DFT results

compound, case, functional, remark, result
clean GaN(0001)-2×2 with Ga adatoms, "band of the antisymmetric stretch of H bonded to two Ga (mixed with the symmetric stretch of H bonded to two Ga; one mode per cell) at the reacting site after the step H2(g) → H* + H* (at an adatom and the nearest rest atom (bare Ga and bare Ga)), 1.0 nm² surface cell", PBEsol, "not checked against measurements; the product may have lower forms; rough, from few k-points", per-cell infrared absorption intensity summed over x and y in the surface plane 590 km/mol
(-111) facet of monoclinic HfO2 hydroxylated to 2.3 terminal and 2.3 bridging OH sites per nm², "band of the bend of OH bonded to Hf (one mode per cell) at the reacting site before the step O-H* + Hf(OMe)4 → O-Hf(OMe)3* + MeOH, 1.3 nm² surface cell", PBEsol, not checked against measurements, absolute IR intensity A per cell (E-field perpendicular to the surface) 16 km/mol
amorphous SiO2 surface carrying 4.1 × 10¹⁴ OH/cm², "band of the bend of OH bonded to Si (the highest in wavenumber of 4 such; one mode per cell) at the reacting site before the step O-H* + SiMe3(NMe2) → O-SiMe2(NMe2)* + CH4, 1.5 nm² surface cell", PBEsol, "not checked against measurements; one small patch, and a learned potential made the glass", absolute IR intensity A per cell (E-field perpendicular to the surface) 21 km/mol
β-Si3N4(0001) surface terminated with 6.0 NH2 and 6.0 NH per nm², "band of the rock of CH3 bonded to Si (the highest in wavenumber of 3 such; 3 modes per cell) at the reacting site after the step N-H* + SiMe3Cl → N-SiMe3* + HCl, 1.5 nm² surface cell", rev-vdW-DF2, not checked against measurements; the product may have lower forms, absolute IR intensity A per cell (E-field perpendicular to the surface) 22 km/mol
bare Si(001)-2×1, "band of the bend of SiH bonded to three Si (2 modes per cell) at the reacting site after the step SbH3(g) → SbH2* + H* (at the two atoms of one dimer (bare Si and bare Si)), 2.4 nm² surface cell", PBEsol, "not checked against measurements; the product may have lower forms; rough, from few k-points", per-cell infrared absorption intensity summed over x and y in the surface plane 850 km/mol
hydroxylated (0001) surface of α-Al2O3 at a bridging OH coverage of 15.3 nm⁻², "band of the bend of OH bonded to two Al (the highest in wavenumber of 3 such; 8 modes per cell) at the reacting site before the step O-H* + MoOCl4 → O-MoOCl3* + HCl, 1.4 nm² surface cell", PBEsol, "not checked against measurements; less sure, as it couples to atoms that were held; rough, from few k-points", per-cell infrared absorption intensity summed over x and y in the surface plane 1200 km/mol
fully passivated Ge(100)-2×1 with one OH on each dimer atom along one side of the row and one H on each along the other, "band of the Ge-O stretch of O bonded to Ge and Hf (mixed with the Hf-O stretch of O bonded to Ge and Hf; one mode per cell) at the reacting site after the step O-H* + HfCl4 → O-HfCl3* + HCl, 1.3 nm² surface cell", r2SCAN+rVV10, "not checked against measurements; this method's intensities are noisy on Si and Ge, and weak ones by twofold or more; the product may have lower forms", absolute IR intensity A per cell (E-field perpendicular to the surface) 1.1 km/mol
clean Ru(0001), "band of the up-and-down vibration of H bonded to three Ru (one mode per cell) at the reacting site before the step F* + H* → HF (earlier: HF dissociates at a bond to H), 1.0 nm² surface cell", r2SCAN+rVV10, not checked against measurements, absolute IR intensity A per cell (E-field perpendicular to the surface) 0.3 km/mol
clean AlN(10-10), "band of the N-H stretch of weakly hydrogen-bonded NH2 bonded to Al and N (one mode per cell) at the reacting site after the step N2H4(g) → N2H3* + H* (at two bonded surface atoms (bare Al and bare N)), 1.2 nm² surface cell", r2SCAN+rVV10, not checked against measurements; the product may have lower forms, absolute IR intensity A per cell (E-field perpendicular to the surface) 11 km/mol
clean Si0.25Ge0.75(001)-2×1, "band of the bend of SiH bonded to two Cl and Si (the higher in wavenumber of 2 such; one mode per cell) at the reacting site after the step SiH2Cl2(g) → SiHCl2* + H* (at the two atoms of one dimer (bare Si and bare Si)), 2.5 nm² cell", rev-vdW-DF2, not checked against measurements; the product may have lower forms, absolute IR intensity A per cell (E-field perpendicular to the surface) 0.0 km/mol
"hydroxylated MgO(111), with 13.1 bridging OH per nm²", "band of the antisymmetric deformation of CH3 bonded to Si (6 modes per cell) at the reacting site after the step O-H* + SiMe3(NMe2) → O-SiMe3* + HNMe2, 0.9 nm² surface cell", PBEsol, not checked against measurements; the product may have lower forms, absolute IR intensity A per cell (E-field perpendicular to the surface) 8.0 km/mol